[DFT (LDA)] ReCoP(010) slab (space group Pnma), 3.8 Å film: WF = 5.3 eV
[DFT (PBE)] WMoSi4(010) slab (space group Cmmm), 3.9 Å film: WF = 4.5 eV
[DFT (PBEsol)] WPtNi(100) slab (space group Imm2), 4.1 Å film: WF = 4.9 eV
[DFT (PBE)] anti-rutile Ti2N(001) slab, 7.5 Å film: WF = 3.2 eV
[DFT (LDA)] Pt2Bi3Sb (space group R-3), (0001) surface, 7.9 Å film: WF = 4.3 eV
[rSCAN] Pt2GeSi (space group Pmn21), (100) surface, 9.1 Å film: WF = 5.0 eV
[DFT (PBE)] Ir2B3(100) slab (space group C2/m), 20.9 Å film: WF = 5.3 eV
[DFT (PBE)] Sb4SeTe5, tin at the antimony position (next to 2 Se and 4 Te) in a sheet, 1 in 8: WF = 4.9 eV
[DFT (PBE)] Ni2GeSi(001) slab (space group P2_1/m), 5.8 Å film: WF = 4.3 eV
[DFT (PBE)] NiH, (001)-cut slab, about 7 Å thick, with Li for the outermost Ni: WF = 2.8 eV
[AM05] Mg2Sn(10-10) slab (space group P-62m), 14.6 Å film: WF = 3.2 eV
[DFT (r2SCAN)] Mo2Cr (space group I4/mmm), (110) surface, 6.5 Å film (remark: doubtful): WF = 4.7 eV
[DFT (PBEsol)] Fe2Co (space group Fmmm), (010) surface, 9.9 Å film: WF = 5.0 eV
[DFT (LDA)] TiSTe (space group P3m1), freestanding sheet, 3 layers (remark: doubtful): WF = 4.9 eV
[DFT (r2SCAN)] WSSe, bismuth at the selenium position in a sheet, 8.33% Bi (remark: doubtful): WF = 5.0 eV
[DFT (PBEsol)] Ti2NbAl3 (space group P-3m1), (10-10) surface, 7.8 Å film: WF = 4.1 eV